Calculated properties

[r2SCAN] amorphous In2O3, In atom (bonded to 6 O; 3.70 Å from the defect) at an O vacancy holding one H (charge +1; as H on metal; the missing O was bonded to 4 In; nearest metals In at 1.8 Å, In at 2.6 Å, In at 2.6 Å, In at 3.6 Å and In at 3.6 Å) (remark: not checked against measurements; a learned potential made the glass; includes a lasting rearrangement of the glass; without the cell's charged background, about 0.2 eV higher per unit of positive charge; with the core hole its sign may differ): In 1s binding energy shift in the initial-state approximation, relative to the In mean in the pristine film = -0.07 eV, initial-state ΔBE(In 1s) vs. the same atom without the defect = 0.30 eV
[r2SCAN] amorphous InGaZnO4 of low density (4.75 g/cm³), In atom (neighbours O at 2.10, 2.14, 2.27 and 2.44 Å; H at 1.78 Å; nearest metal Ga at 3.27 Å; 1.78 Å from the defect) at an O vacancy holding one H (charge -1; as H on metal; the missing O was bonded to 3 In; nearest metals In at 2.0 Å, In at 2.6 Å, In at 2.9 Å, Zn at 3.1 Å and In at 3.6 Å) (remark: not checked against measurements; a learned potential made the glass; metals trap two of the electrons, and in HSE06 such forms are almost never as stable as charge +1; without the cell's charged background, about 0.2 eV higher per unit of positive charge; with the core hole its sign may differ): In 1s binding energy shift in the initial-state approximation, relative to the In mean in the pristine film = 0.57 eV, initial-state ΔBE(In 1s) vs. the same atom without the defect = 0.59 eV
[r2SCAN] amorphous In-Zn oxide (In:Zn = 1:1), In atom (bonded to 6 O; 3.06 Å from the defect) at interstitial H (charge -1; as H on metal; nearest metals Zn at 1.7 Å, In at 1.8 Å, In at 3.1 Å, Zn at 3.1 Å and In at 3.3 Å) (remark: not checked against measurements; a learned potential made the glass; usually not the lowest form at this charge; includes a lasting rearrangement of the glass; without the cell's charged background, about 0.2 eV higher per unit of positive charge; with the core hole its sign may differ): In 1s binding energy shift in the initial-state approximation, relative to the In mean in the pristine film = 0.02 eV, initial-state ΔBE(In 1s) vs. the same atom without the defect = -0.43 eV
[r2SCAN] amorphous In-Ga-Zn oxide (In:Ga:Zn = 5:1:6), In atom (bonded to 5 O; to 6 O without the defect; 2.66 Å from the defect) at interstitial H (charge +1; as a hydroxyl; nearest metals In at 2.5 Å, In at 2.7 Å, In at 2.7 Å, Zn at 2.8 Å and Zn at 3.0 Å) (remark: not checked against measurements; a learned potential made the glass; without the cell's charged background, about 0.2 eV higher per unit of positive charge; with the core hole its sign may differ): In 1s binding energy shift in the initial-state approximation, relative to the In mean in the pristine film = 0.26 eV, initial-state ΔBE(In 1s) vs. the same atom without the defect = 0.17 eV
[r2SCAN] In-Ga-Zn oxide (amorphous, 3:1:2 metal atomic ratio), In atom (with a share of the trapped electrons; neighbours O at 2.08, 2.16, 2.17 and 2.57 Å; nearest metal Zn at 3.14 Å; 3.02 Å from the defect) at interstitial H (charge -1; as a hydroxyl; nearest metals Zn at 2.5 Å, Ga at 2.9 Å, In at 2.9 Å, Ga at 2.9 Å and In at 3.0 Å) (remark: not checked against measurements; a learned potential made the glass; it may ionize in a larger cell; metals trap two of the electrons, and in HSE06 such forms are almost never as stable as charge +1; without the cell's charged background, about 0.2 eV higher per unit of positive charge; with the core hole its sign may differ): In 1s binding energy shift in the initial-state approximation, relative to the In mean in the pristine film = 0.08 eV, initial-state ΔBE(In 1s) vs. the same atom without the defect = 0.03 eV
[r2SCAN] a-In-Zn-O (cation ratio In:Zn = 1:3), In atom (bonded to 5 O; to 6 O without the defect; 2.21 Å from the defect) at an O vacancy (charge 0; the missing O was bonded to 1 In and 3 Zn; nearest metals Zn at 1.7 Å, Zn at 1.9 Å, In at 2.2 Å, Zn at 2.4 Å and Zn at 3.1 Å) (remark: not checked against measurements; a learned potential made the glass; it may ionize in a larger cell; with the core hole its sign may differ): In 1s binding energy shift in the initial-state approximation, relative to the In mean in the pristine film = 0.59 eV, initial-state ΔBE(In 1s) vs. the same atom without the defect = 0.25 eV
[r2SCAN] amorphous In-Ga-Zn oxide (In:Ga:Zn = 5:1:3), In atom (bonded to 6 O; 3.17 Å from the defect) at an O vacancy holding two H (charge +2; as one H on metal and a hydroxyl; the missing O was bonded to 2 In and 1 Zn; nearest metals In at 2.0 Å, In at 2.1 Å, Zn at 2.3 Å, In at 3.2 Å and Zn at 3.3 Å) (remark: not checked against measurements; a learned potential made the glass; without the cell's charged background, about 0.2 eV higher per unit of positive charge; with the core hole its sign may differ): In 1s binding energy shift in the initial-state approximation, relative to the In mean in the pristine film = 0.01 eV, initial-state ΔBE(In 1s) vs. the same atom without the defect = 0.08 eV
[r2SCAN] a-In-Ga-O (cation ratio In:Ga = 2:1), In atom (neighbours O at 2.11, 2.17, 2.23, 2.26, 2.38 and 2.61 Å; H at 1.86 Å; nearest metal Ga at 3.00 Å; 1.86 Å from the defect) at an O vacancy holding one H (charge -1; as H on metal; the missing O was bonded to 2 In and 1 Ga; nearest metals In at 1.4 Å, In at 1.9 Å, Ga at 2.2 Å, In at 3.4 Å and In at 3.4 Å) (remark: not checked against measurements; a learned potential made the glass; metals trap two of the electrons, and in HSE06 such forms are almost never as stable as charge +1; without the cell's charged background, about 0.2 eV higher per unit of positive charge; with the core hole its sign may differ): In 1s binding energy shift in the initial-state approximation, relative to the In mean in the pristine film = -0.24 eV, initial-state ΔBE(In 1s) vs. the same atom without the defect = 0.05 eV
[r2SCAN] a-In-Zn-O (cation ratio In:Zn = 5:1), In atom (bonded to 5 O; 3.66 Å from the defect) at an O vacancy (charge 0; the missing O was bonded to 4 In; nearest metals In at 1.8 Å, In at 2.0 Å, In at 2.8 Å, In at 2.8 Å and In at 3.7 Å) (remark: not checked against measurements; a learned potential made the glass; the structure isn't a minimum in HSE06; it may ionize in a larger cell; includes a lasting rearrangement of the glass; with the core hole its sign may differ): In 1s binding energy shift in the initial-state approximation, relative to the In mean in the pristine film = 0.04 eV, initial-state ΔBE(In 1s) vs. the same atom without the defect = -0.34 eV
[r2SCAN] a-In-Ga-O (cation ratio In:Ga = 1:1), In atom (bonded to 5 O and 1 H; to 6 O without the defect; 2.02 Å from the defect) at an O vacancy holding one H (charge -1; as H on metal; the missing O was bonded to 3 In and 1 Ga; nearest metals In at 2.0 Å, Ga at 2.1 Å, In at 2.2 Å, In at 2.4 Å and Ga at 3.2 Å) (remark: not checked against measurements; a learned potential made the glass; it may ionize in a larger cell; metals trap two of the electrons, and in HSE06 such forms are almost never as stable as charge +1; without the cell's charged background, about 0.2 eV higher per unit of positive charge; with the core hole its sign may differ): In 1s binding energy shift in the initial-state approximation, relative to the In mean in the pristine film = 0.54 eV, initial-state ΔBE(In 1s) vs. the same atom without the defect = 0.36 eV
[r2SCAN] In-Ga-Zn oxide (amorphous, 4:2:3 metal atomic ratio), In atom (bonded to 5 O; to 6 O without the defect; 2.44 Å from the defect) at an O vacancy (charge 0; the missing O was bonded to 4 In; nearest metals In at 2.2 Å, In at 2.2 Å, In at 2.4 Å, In at 2.4 Å and In at 3.1 Å) (remark: not checked against measurements; a learned potential made the glass; with the core hole its sign may differ): In 1s binding energy shift in the initial-state approximation, relative to the In mean in the pristine film = -0.20 eV, initial-state ΔBE(In 1s) vs. the same atom without the defect = -0.26 eV
[r2SCAN] amorphous In-Ga-Zn oxide (In:Ga:Zn = 2:1:3), In atom (bonded to 5 O; to 6 O without the defect; 2.48 Å from the defect) at an O vacancy (charge +2; the missing O was bonded to 2 In, 1 Ga and 1 Zn; nearest metals In at 2.4 Å, In at 2.5 Å, Zn at 2.6 Å, Ga at 2.8 Å and Zn at 2.9 Å) (remark: not checked against measurements; a learned potential made the glass; without the cell's charged background, about 0.2 eV higher per unit of positive charge; with the core hole its sign may differ): In 1s binding energy shift in the initial-state approximation, relative to the In mean in the pristine film = 0.23 eV, initial-state ΔBE(In 1s) vs. the same atom without the defect = 0.23 eV
[r2SCAN] a-In-Ga-O (cation ratio In:Ga = 3:1), In atom (with a share of the trapped electrons; neighbours O at 2.07, 2.14 and 2.15 Å; nearest metal In at 2.87 Å; 1.81 Å from the defect) at an O vacancy (charge 0; the missing O was bonded to 4 In; nearest metals In at 1.8 Å, In at 2.2 Å, In at 2.3 Å, In at 2.4 Å and Ga at 3.6 Å) (remark: not checked against measurements; a learned potential made the glass; with the core hole its sign may differ): In 1s binding energy shift in the initial-state approximation, relative to the In mean in the pristine film = 0.33 eV, initial-state ΔBE(In 1s) vs. the same atom without the defect = -0.21 eV
[r2SCAN] amorphous In-Ga-Zn oxide (In:Ga:Zn = 10:1:1), In atom (bonded to 6 O; 3.56 Å from the defect) at an O vacancy (charge +2; the missing O was bonded to 3 In and 1 Zn; nearest metals Zn at 2.1 Å, In at 2.2 Å, In at 2.3 Å, In at 2.3 Å and Ga at 3.4 Å) (remark: not checked against measurements; a learned potential made the glass; without the cell's charged background, about 0.2 eV higher per unit of positive charge; with the core hole its sign may differ): In 1s binding energy shift in the initial-state approximation, relative to the In mean in the pristine film = -0.05 eV, initial-state ΔBE(In 1s) vs. the same atom without the defect = -0.06 eV
[r2SCAN] In-Ga-Zn oxide (amorphous, 1:1:2 metal atomic ratio), In atom (bonded to 5 O; 2.87 Å from the defect) at interstitial H (charge -1; as H on metal; nearest metals Zn at 1.7 Å, Zn at 1.7 Å, Zn at 2.7 Å, In at 2.9 Å and Zn at 3.0 Å) (remark: not checked against measurements; a learned potential made the glass; usually not the lowest form at this charge; without the cell's charged background, about 0.2 eV higher per unit of positive charge; with the core hole its sign may differ): In 1s binding energy shift in the initial-state approximation, relative to the In mean in the pristine film = -0.16 eV, initial-state ΔBE(In 1s) vs. the same atom without the defect = 0.08 eV
[r2SCAN] amorphous In-Ga-Zn oxide (In:Ga:Zn = 2:1:1), In atom (bonded to 6 O; 3.24 Å from the defect) at an O vacancy holding two H (charge 0; as two H on metals; the missing O was bonded to 1 In, 1 Ga and 1 Zn; nearest metals Zn at 1.5 Å, Ga at 2.0 Å, In at 2.2 Å, Ga at 2.8 Å and Zn at 3.7 Å) (remark: not checked against measurements; a learned potential made the glass; with the core hole its sign may differ): In 1s binding energy shift in the initial-state approximation, relative to the In mean in the pristine film = -0.61 eV, initial-state ΔBE(In 1s) vs. the same atom without the defect = 0.00 eV